Calculated properties

Calculations on SnZnSe2 [No. 187] with r²SCAN+rVV10+SOC yield a computed band gap of 0.4 eV. With PBEsol+U, we obtain for SnSiO4 [F-43m] a computed band gap of 3.0 eV. With GGA-PBE, we obtain for HfZr3O8 [Pmmm] a lattice constant a of 3.606 Å, a lattice constant b of 5.100 Å, a lattice constant c of 7.213 Å, a density of 7.261 g/cm³, a mean distance to the nearest neighbour of 2.207 Å and a shortest distance from O to its first shell of neighbours of 2.205 Å. Calculations on HgZn2SeTe2 [P3m1] (+3% biaxial strain in the (10-10) plane) with PET-OMAD-S (machine-learned potential) yield an energy relative to the unstrained cell of 12.56 meV/atom and a mean in-plane stress, positive in tension of 2.320 GPa.